Crystal & Symmetry & Case & Method & Remark & Surface formation energy [J m⁻²] \\
\hline
monoclinic Ta$_2$Hf$_2$Mg$_3$N$_8$ & #12 & (001) surface plane & r2SCAN & - & 2.3 \\
monoclinic Pt$_2$AgSe$_4$ & #10 & (11$\bar{1}$) surface plane & r2SCAN & - & 0.6 \\
AlSi3AsSe6 & R3m & (11-20) surface & r²SCAN+rVV10 & - & 0.4 \\
WO3 & P21/c & (012) surface & r2SCAN & - & 0.5 \\
monoclinic C$_{16}$H$_{17}$O$_2$N & #4 & (10$\bar{1}$) surface plane & r²SCAN+D4 & - & 0.1 \\
Nb6I13F & Cc & (111) surface & r²SCAN+rVV10 & may be polar & 0.2 \\
triclinic ZrMg$_4$N$_4$ & #2 & (111) surface plane & r2SCAN & - & 1.4 \\
monoclinic OsRuTe$_4$ & #10 & (10$\bar{1}$) surface plane & r²SCAN+rVV10 & may be polar & 1.3 \\